DFT results

[ωB97M-V//ωB97X-D3(BJ)] the gas-phase dissociation FeCl(CO)3 → Fe(CO)3 + Cl (remark: not checked against measurements; a ground state's spin is unsure): dissociation energy at 0 K = 3.65 eV
[r2SCAN+rVV10] barium-doped HfO2 in the polar Pca2_1 phase, Ba on 3.12% of cation sites with compensating V_O on 1.56% of O sites, (001) film with ε_xx = ε_yy = +1% in the film plane, one Hf31BaO63 SQS supercell, homogeneous reversal via space group Pbcm, O atoms traversing the cation planes: transition-state volume per cation = 33.05 Å3, computed band gap (at the transition state) = 3.87 eV
[r²SCAN] α-quartz SiO2 in P3221, C on O's site next to interstitial K, charge 0, C1 symmetry, local vibrational mode: the highest of 2, in a phonon gap: KE(defect C)/KE(mode) = 0.75, mode KE fraction on one Si (1.82 Å from defect C) = 0.10, mode KE fraction on one Si (1.84 Å from defect C) = 0.07, polar angle θ of the displacement relative to c (defect C) = 55 deg
[r2SCAN+rVV10] non-crystalline HfOF2, reaction Hf(CH3)3* + F* → Hf vacancy + HfF(CH3)3(g) at a top Hf atom (originally bonded to 6 F), 1.39 nm² surface cell (remark: not checked against measurements; one site of one small amorphous model): etch product desorption energy = 2.55 eV
[r2SCAN+rVV10] Mo self-adatom at a close-packed step on Mo(110), Si impurities filling alternate edge positions (remark: this method missed its lab check on barriers; the adatom is metastable, as it's lower once it enters or rearranges the surface; the slab's magnetism may be an artefact; the added element's arrangement is assumed): E_a for hopping on the upper terrace = 0.623 eV, diffusion barrier for hopping along the lower step edge = 0.740 eV, downhill hopping barrier across the step, from the upper edge = 1.609 eV, Ehrlich–Schwoebel barrier for hopping (step-descent saddle energy minus terrace saddle energy) = 1.726 eV, interlayer diffusion barrier by the exchange (push-out) mechanism, from the upper step edge = 0.722 eV, ESB for descent by exchange (descent transition state relative to terrace transition state) = 0.839 eV
[HSE06 on r2SCAN geometries] amorphous InGaZnO4 (a-InGaZnO4), O atom (bonded to 2 In, 1 Ga and 1 Zn; 3.69 Å from the defect) at an O vacancy holding one H (charge +1; as H on metal; the missing O was bonded to 2 In and 1 Ga; nearest metals Ga at 1.8 Å, In at 2.2 Å, In at 3.0 Å, Ga at 3.7 Å and Ga at 3.7 Å) (remark: such values missed their lab check; a learned potential made the glass): C_Q(¹⁷O) = 3.05 MHz
[CCSD(T)//ωB97X-D3(BJ)] MoO2Cl2 + SiH2Cl2 → MoO(SiH2ClO)Cl3 (addition, gas phase) (remark: not checked against measurements): molar reaction enthalpy Δ_rH at T = 298 K = -6.0 kJ mol⁻¹
[LAK + defect scattering theory] Ru2Al3 in I4/mmm, off-center F_Al, Al (2a) site (remark: not checked against measurements): average residual resistivity per at.% over crystal directions, dilute limit = 66.2 μΩ cm per at.%
[PBEsol on HSE06 geometries] wurtzite AlN in P63mc, C atom occupying a N lattice site, charge 0, spin 1/2, about Cs symmetry, nucleus: N with 4 Al at 1.89 to 1.92 Å, 3.01 Å from the atom with the most spin, mean of 2 alike: ¹⁴N isotropic hyperfine coupling constant = 3.96 MHz, axial part b of the ¹⁴N hyperfine interaction (A∥ = a_iso + 2b) = 3.06 MHz, ¹⁴N nuclear quadrupole coupling constant = 0.31 MHz, spin density integrated over the atom's Voronoi cell = 0.058 electrons
[transition-state theory on optB88-vdW//r2SCAN+rVV10] clean (0001) facet of Ru, reaction Ru(EtCp)(NC4H4) → C11H12NRu* + H* (by C-H scission; Ru(EtCp)(NC4H4) = (ethylcyclopentadienyl)(pyrrolyl)ruthenium) at a full inhibitor layer of bis(dimethylamino)dimethylsilane (bound by SiMe2(NMe2)2 → SiC6H17N2* + ½ H2; 1.9 per nm²), cell footprint 1.57 nm², gas pressure set to 10 Pa (remark: not checked against measurements; an unconfirmed saddle; assumes that the H is carried off; with estimated vibrations): lg(r_net / s⁻¹) per site, competing pathways excluded, T = 150 °C = -9.2, lg(r_net / s⁻¹) per site, competing pathways excluded, T = 250 °C = -7.7, lg(r_net / s⁻¹) per site, competing pathways excluded, T = 350 °C = -6.7
[ωB97M-V//ωB97X-D3(BJ)] gas-phase reaction MoH2Cp2 + SiH3OH → MoH(OSiH3)Cp2 + H2, second reactant: a molecular model of a lone silanol, in its smallest model; surface modeled: silica: Eckart tunneling coefficient of the highest-lying transition state at 100 °C = 1.4, Eckart tunneling coefficient of the highest-lying transition state at 200 °C = 1.2, Eckart tunneling coefficient of the highest-lying transition state at 300 °C = 1.1, Eckart tunneling coefficient of the highest-lying transition state at 400 °C = 1.1
[r2SCAN+rVV10] amorphous organosilicate dielectric (SiCOH) with a CH2 bridge fraction of 0.25 (model composition Si32C16O48H32), one triplet O2 molecule (remark: not checked against measurements; the glass is a bond-switching model; the search can miss sites where the gas takes an electron or reacts): solution energy E_sol at the lowest-energy site (gas-phase reference, negative = bound, median over 5 simulation cells) = -0.29 eV, energy of solution from the free gas into the most stable site, zero-point energy included (negative if bound, median of 5 simulation cells) = -0.27 eV
[GGA-PBEsol] wurtzite ZnO alloyed with Na and In at 4.17% and 4.17% of the cation sites, respectively, zero external stress, random alloy modelled by one Zn44Na2In2O48 SQS (remark: the same calculation in r2SCAN+rVV10 missed its lab check): ε_∞ perpendicular to c = 5.34, high-frequency dielectric constant parallel to the c axis = 5.36
[DD-PBE0 on HSE06 geometries] cubic GaAs, Ga-on-As antisite defect, charge -1, spin 1/2, about C3v symmetry, nucleus: Ga with 3 As at 2.45 to 2.46 Å and 1 Ga at 2.55 Å, 2.55 Å from the atom with the most spin (remark: the isotropic part lacks core polarization): gallium-69 contact hyperfine constant = 461 MHz, b(⁶⁹Ga) (axial hf term, A∥ = a + 2b) = 59.4 MHz
[r²SCAN] amorphous In-Ga-Zn oxide (In:Ga:Zn = 5:1:6), O atom (bonded to 3 In and 1 Ga; 3.86 Å from the defect) at an O vacancy (charge +2; the missing O was bonded to 2 In and 2 Zn; nearest metals In at 2.5 Å, Zn at 2.6 Å, Zn at 2.6 Å, Zn at 2.6 Å and In at 2.7 Å) (remark: such values missed their lab check; a learned potential made the glass; the sign means little, as η is near 1): C_Q(¹⁷O) = -2.00 MHz, EFG asymmetry parameter η = 0.90
[scalar-relativistic MP2] pair of neutral Ca and Ir atoms in vacuum, pair energy minus the sum of the isolated-atom energies, lowest state found (remark: not checked against measurements; lacks spin-orbit coupling, which matters here; far from CCSD(T), as second order isn't enough): pair interaction energy at an interatomic distance of 1.5 Å = 8.717 eV, pair interaction energy at an interatomic distance of 1.6 Å = 3.677 eV
[DD-PBE0 on HSE06 geometries] zincite (ZnO), As atom occupying an O lattice site, charge +1, spin 1, about C1 symmetry, nucleus: Zn with 3 O at 1.93 to 1.94 Å and 1 As at 2.47 Å, 2.47 Å from the atom with the most spin (remark: the isotropic part lacks core polarization): isotropic part of the zinc-67 hyperfine coupling = -10.2 MHz, ⁶⁷Zn anisotropic hyperfine constant b (A∥ = a + 2b) = 4.26 MHz
[RPBE ΔSCF on r2SCAN+rVV10 geometries] bare (001) surface of C54-TiSi2, O atom (bonded to C, and to Si and Ti of the surface) of intact adsorbed acetic acid, adsorbate coverage of 0.64 per nm² (remark: not checked against measurements; the thin slab distorts; the surface is metastable, as it has a lower form): BE(O 1s) + Φ(adsorbate-free surface) − BE(O 1s, O bonded to C in AcOH gas) = -2.42 eV
[rev-vdW-DF2] Al(dmap)Cl2 adsorbed on Al/Ni-terminated NiAl(110), dmap: 1-dimethylamino-2-propoxide (remark: an adsorbate has partly split): adsorption-induced change in zero-point energy = 0.01 eV, net Bader charge of the adsorbate = -0.41 e, ΔΦ upon adsorption (1 adsorbate per 1.64 nm²) = -0.90 eV, wavenumber of the stiffest harmonic adsorbate mode = 3074 1/cm
[harmonic transition-state theory on optB88-vdW//rev-vdW-DF2] CHNH(ads) → CNH(ads) + H(ads) on Ni-terminated δ-Ni2Si(100) (axes b < a < c) (remark: the same calculation in rev-vdW-DF2 missed its lab check on barriers): log10(k_f/s⁻¹) at 200 °C = 4.0, log10(k_f/s⁻¹) at 300 °C = 5.8, log10(k_f/s⁻¹) at 400 °C = 7.1, log10 of the backward rate constant in site⁻¹ s⁻¹ at 300 °C and unit coverages = 7.4
[r2SCAN + T-matrix and Boltzmann transport] periclase (MgO), Fe at an interstitial site, charge state +2, 4 unpaired electrons, free-carrier scattering neglected, defect concentration 1 × 10²⁰ cm⁻³ (remark: this method missed its lab check on dopants that give free carriers; the defect's scattering is probably a little low; leaves out scattering by the defect's spin or reorientation; rough, as an atom is too loosely held to be harmonic): average phonon-defect scattering rate at 2 THz = 170 ns⁻¹, average phonon-defect scattering rate at 3 THz = 170 ns⁻¹, average phonon-defect scattering rate at 4 THz = 270 ns⁻¹, average phonon-defect scattering rate at 6 THz = 240 ns⁻¹, average phonon-defect scattering rate at 8 THz = 240 ns⁻¹, average phonon-defect scattering rate at 12 THz = 290 ns⁻¹
[r2SCAN+rVV10] a shorted capacitor of wurtzite Al0.67Sc0.33N (0001) between Al(111) electrodes, 8 cation planes thick, ordered alloy with zigzag chains of the rarer cation, fcc Al strained to fit the film, abrupt single-domain model, with 2/3 N added for each outermost cation at its top interface, polarized toward the top interface (remark: not checked against measurements; an electrode reconstructed; an electrode reconstructed in the reference capacitor; includes any change in the interface's reconstruction): ΔE(stoichiometric → N-rich interface), with N taken from N2 at 0 K, uncorrected = -2.84 eV per N added
[HSE] ferroelectric LiNbO3, Zr atom occupying a Nb lattice site: most positive thermodynamically stable charge state = 3 e, q_min (lowest stable charge state) = -1 e
[CCSD(T)//ωB97X-D3(BJ)] dissociative ionization of gaseous SnCl2(OH)2 into SnCl(OH)2 + Cl⁺ + 2 e⁻ by electron impact (remark: not checked against measurements): thermochemical reaction threshold ΔE(0 K) = 16.61 eV